| crystal | symmetry | system | functional | remark | isotropic ⁹¹Zr HFCC [MHz] |
|---|---|---|---|---|---|
| AlN | - | Zr$_\text{Al}$-S$_\text{N}$ complex, charge -1, spin 1/2, about C1 symmetry, nucleus: Zr with 4 N at 2.13 to 2.50 Å and 1 S at 2.42 Å, part of the defect and with the most spin | HSE06 | hardly checked against measurements for such a metal; the ground state is unsure; much of the isotropic part may be the PAW potential's error; the isotropic part is numerically unsure by about 3 MHz; the orbital term is left out, and may be large; the isotropic part lacks core polarization | 62.4 |
| ZrHfO$_4$ | Pc | Mn$_\text{Hf}$ center, polar orthorhombic phase, Hf and Zr in alternate (001) planes, charge 0, spin 3/2, about C1 symmetry, nucleus: Zr with 7 O at 2.03 to 2.31 Å, 3.38 Å from the atom with the most spin | r²SCAN on HSE06 geometries | hardly checked against measurements for such a metal; the isotropic part is numerically unsure by about 3 MHz; the isotropic part lacks core polarization; in a test radical the isotropic part was over 25% off the all-electron value | -2.80 |
| monoclinic ZrO$_2$ | P2$_1$/c | Mg$_\text{Zr}$-Cl$_\text{O}$ complex, charge -2, spin 1/2, on the O site with 3 Zr at a mean 2.09 Å, about C1 symmetry, nucleus: Zr with 7 O at 2.05 to 2.29 Å, 3.29 Å from the atom with the most spin | HSE06 | hardly checked against measurements for such a metal; much of the isotropic part may be the PAW potential's error; the isotropic part is numerically unsure by about 3 MHz; the orbital term is left out, and may be large; the isotropic part lacks core polarization | 6.88 |
| alpha-Al$_2$O$_3$ | - | Zr$_\text{Al}$-Cl$_\text{O}$ complex, charge +1, spin 1/2, about C1 symmetry, nucleus: Zr with 5 O at 2.01 to 2.27 Å and 1 Cl at 2.39 Å, part of the defect and with the most spin | PBEsol on HSE06 geometries | hardly checked against measurements for such a metal; much of the isotropic part may be the PAW potential's error; the isotropic part is numerically unsure by about 3 MHz; the orbital term is left out, and may be large; the isotropic part lacks core polarization | 90.4 |
| alpha-quartz SiO$_2$ | - | Li$_\text{i}$-Zr$_\text{Si}$ complex, charge 0, spin 1/2, about C2 symmetry, nucleus: Zr with 4 O at 1.95 to 2.08 Å, part of the defect and with the most spin | PBEsol on HSE06 geometries | hardly checked against measurements for such a metal; much of the isotropic part may be the PAW potential's error; the isotropic part is numerically unsure by about 3 MHz; the orbital term is left out, and may be large; the isotropic part lacks core polarization | -302 |
| zircon-type ZrSiO$_4$ | - | La$_\text{Zr}$-F$_\text{O}$ complex, charge +1, spin 1/2, about C1 symmetry, nucleus: Zr with 8 O at 2.05 to 2.31 Å, 2.11 Å from the atom with the most spin | r²SCAN on HSE06 geometries | the defect's images may have set the spin's place; the isotropic part is numerically unsure by about 3 MHz; the isotropic part lacks core polarization; in a test radical the isotropic part was over 25% off the all-electron value | 9.04 |